We ran hybrid DFT (HSE06) on interstitial C near the SiO2 interfaces with the +c and −c polar faces of 4H-SiC (interface model 3) (5.4 Å inside 4H-SiC at interface 2 with SiO2 (C face, (000-1)), bonds to 1 C plus 2 Si in the +2 charge state and to 4 Si in the -2 charge state) (remark: one site in one model; shallow levels aren't counted; the defect moves or rebonds away from this site; its depth differs with its charge) and found that its thermodynamically stable charge state with EF at the 4H-SiC valence band maximum is 2 e and its most stable charge state when EF lies at the CBM of 4H-SiC is -2 e.

We ran HISS on interstitial O near the interface of Al2O3 on 4H-SiC(0001) (0.5 Å into the amorphous Al2O3 from interface 2, the C face, (000-1), of 4H-SiC against Al2O3, bonded to 3 Al at charge 0, bonded to 4 Al at charge -2) (remark: one site in one model; shallow levels aren't counted; includes a wider rearrangement of the stack; the defect moves or rebonds away from this site; its depth differs with its charge) and found that its thermodynamically stable charge state with EF at the 4H-SiC valence band maximum is 0.00 e and its most stable charge state when EF lies at the CBM of 4H-SiC is -2 e.